Simulation summary

The reaction C2H4(g) → C2H4* (addition to dangling bonds; one C atom bonds to each site) at the two atoms of the upper terrace's last dimer (bare Si and bare Si) on clean Si(001)-(2×1) surface with rebonded SB step edges (4.73 nm² surface cell) was studied in RPBE//r²SCAN+rVV10 (remark: not checked against measurements; the steps were kept buckled, though a level form with spins is lower in some methods), where its pre-reaction adsorption energy, negative when bound equals -0.13 eV and its reaction energy ΔE, separated reactants → product equals -1.64 eV.

Within transition-state theory on optB88-vdW//r²SCAN+rVV10, the reaction O-H* + MoCl5 → O-MoCl4* + HCl at a full inhibitor layer of acetylacetone (enol) (bound by Hacac + OH* → C5H7O2* + H2O; 3.0 per nm²) on hydroxylated monoclinic ZrO2(-111), with 4.5 bridging OH per nm² (1.33 nm² cell, gas at 10 Pa) (remark: not checked against measurements; an unconfirmed saddle; with estimated vibrations) is found to have a decadic logarithm of the reaction probability per incident molecule at 400 °C of -14.8.

Within HSE06 + Boltzmann transport with a constant mean free path, BaPd2As2 in I4/mmm (r2SCAN structure) (remark: not checked against measurements) is found to have an orbital magnetoresistance with the field perpendicular to the current (three-axis average, field × mean free path = 100 T nm) of 5.0 %, an orbital magnetoresistance with the field perpendicular to the current (three-axis average, field × mean free path = 1000 T nm) of 72 %, an orbital Δρ/ρ (B ∥ I, three-axis average, Bℓ = 100 T nm) of 1.8 % and an orbital Δρ/ρ (B ∥ I, three-axis average, Bℓ = 1000 T nm) of 21 %.

Within harmonic transition-state theory on r²SCAN+rVV10//rev-vdW-DF2, the reaction AlI* → Al* + I* on the Al/Co-terminated CoAl(110) surface (remark: the same calculation in rev-vdW-DF2 missed its lab check on barriers; an earlier saddle may be higher; the slab's lower magnetic state isn't used) is found to have a base-10 logarithm of the forward reaction rate constant in s⁻¹ at 200 °C of 7.0, a base-10 logarithm of the forward reaction rate constant in s⁻¹ at 300 °C of 7.9, a base-10 logarithm of the forward reaction rate constant in s⁻¹ at 400 °C of 8.6, a log10 of the reverse rate coefficient in s⁻¹ per surface site at 300 °C, for unit coverages of the reacting species of 6.5 and a log10 of the probability of reaction per surface impingement from the gas at 300 °C of 0.0.

the aqueous cleavage of the Si-C bond of Si(OH)3-CH2SiH3 (a cluster model of SiC or SiCO) by HF (3 further explicit waters, etchant at 1 mol/L, dissociative path) was studied in DLPNO-CCSD(T)/CBS//B3LYP-D4 plus ωB97M-V/SMD solvation (remark: this method missed its lab check), where its ΔG(separated reactants → reactant complex) at 25 °C equals 19.6 kJ/mol, its Gibbs energy at 25 °C of the hydrogen-transfer transition state TS1 with respect to the infinitely separated reactants equals 165.4 kJ/mol, its Gibbs energy at 25 °C of intermediate 1 (bond not yet cleaved) with respect to the infinitely separated reactants equals 166.7 kJ/mol, its relative Gibbs free energy of intermediate 2 at 25 °C (bond broken and not replaced, separated reactants = 0) equals 124.8 kJ/mol and its ΔG_PC relative to isolated reactants (T = 25 °C) equals -85.0 kJ/mol.

Within ωB97M-V/SMD//B3LYP-D4 with no outer waters, [Ga(S2O3)(H2O)5]⁺ in aqueous solution (octahedral, singlet, ligand bound by 1 S; ligand, in any protonation state: thiosulfate) is found to have an IAO charge on Ga of 1.17 e, an intrinsic atomic orbital (IAO) charge of the S2O3 ligand of -1.21 e, a mean q_IAO per H₂O ligand of 0.21 e and a charge of the most positive hydrogen atom in the intrinsic atomic orbital basis of 0.451 e.

Within PBEsol ΔSCF on r²SCAN+rVV10 geometries, an N atom (in C2H11AlHfN3; bonded to 2 H, Al and Hf) of the adsorbed product of the step Hf-N-H* + AlMe3 → Hf-N-AlMe2* + CH4 (earlier: HfCl4 binds at N-H and loses Cl as HCl, then NH3 replaces the grafted group's Cl with NH2, releasing HCl (three times)) on β-Si3N4(0001) with 6.0 NH2 and 6.0 NH per nm² (coverage 0.67 per nm²) (remark: its lab check passed, but had no case like this; the product may have lower forms) is found to have a binding energy E_b of the nitrogen 1s level with respect to the vacuum level of the surface without adsorbates (calibrated to one measured line) of 401.90 eV and a N 1s chemical shift referenced to the substrate's own N 1s line of 1.35 eV.

Within harmonic transition-state theory on RPBE//rev-vdW-DF2, the elementary step N2O* + * → N2* + O* on Ni(111) (remark: the reactant is unbound in this method, so this means little) is found to have a base-10 logarithm of the forward reaction rate constant in s⁻¹ at 200 °C of 11.4, a base-10 logarithm of the forward reaction rate constant in s⁻¹ at 300 °C of 11.6 and a base-10 logarithm of the forward reaction rate constant in s⁻¹ at 400 °C of 11.8.

the aqueous conversion of [NbOCl(OH)4]²⁻ (distorted octahedral, singlet) to [NbO2Cl(OH)2]²⁻ (trigonal bipyramidal, singlet) (equation balanced using liquid H2O) was studied in r²SCAN-D4/SMD//B3LYP-D4 with no outer waters (remark: not checked against measurements), where its standard free energy change ΔG° at 25 °C equals 10.8 kJ/mol.

Within rev-vdW-DF2//r²SCAN+rVV10, the reaction S(g) → S(surface) on initially unpassivated molybdenum (100) surface with sulfur adsorbed to an areal density of 5.1 atoms/nm² (0.79 nm² surface cell) (remark: r2SCAN+rVV10 missed its lab check; r2SCAN+rVV10's magnetism here may be an artefact) is found to have a cumulative average reaction energy up to this coverage, starting from zero of -6.76 eV.

Within ωB97X-D3(BJ), gaseous AuMe3(PMe3) (name: trimethyl(trimethylphosphine)gold) is found to have a ∠(C–Au–P)_max of 179 degrees.

Within LC-ωPBE-D3(BJ)/SMD//B3LYP-D4, aqueous-phase scission of the silicon–oxygen bond in Si(OH)3-OSiH3 (a molecular model for SiO2) by HF (6 additional explicit H₂O, etchant at 1 mol L⁻¹, associative reaction path) (remark: this method missed its lab check) is found to have an activation free energy at 25 °C (largest rise from the reactants or any earlier minimum) of 63.4 kJ/mol and a base-10 logarithm of the per-bond Eyring rate in s⁻¹ at 25 °C and an etchant concentration of 1 mol L⁻¹ of 1.7.